Computed values

crystal & symmetry & case & functional & remark & direction-averaged hole mass m$_{h}$ (harmonic mean) [m₀] \\
\hline
AgAlSSe & #9 & - & PBE & - & 0.504 \\
NaIO2H2 & Cmcm & on the lattice of NaIO2F2 & vdW-DF2 & doubtful & 2.103 \\